The (100) surface of Y(NO3)3 in P21/c (ending in O over O and N) was studied in r2SCAN+rVV10, where its out-of-plane displacement of outer oxygen atoms (positive away from the slab centre) equals -0.02 angstrom.
The (010) surface of Sr2FeTaO6 in P21/c (ending in 2 O over Sr2FeTaO2) was studied in r2SCAN+U, where its out-of-plane displacement of outer oxygen atoms (positive away from the slab centre) equals -0.32 angstrom.
Within r2SCAN, the (101) surface of Sc5MgCo4 in P4/mmm (ending in Co over Sc and Co) is found to have an out-of-plane displacement of outer cobalt atoms (positive away from the slab centre) of -0.16 angstrom.
Within r2SCAN+U, the (101) surface of MgNi2O3 in Immm (ending in NiO over MgO) is found to have an out-of-plane displacement of outer nickel atoms (positive away from the slab centre) of -0.08 angstrom and an out-of-plane displacement of outer oxygen atoms (positive away from the slab centre) of -0.03 angstrom.